{"compound": "NaCaLuH6", "space_group": "P-6, no. 174", "method": "GGA-PBEsol", "Debye temperature derived from elastic moduli [K]": 455.3}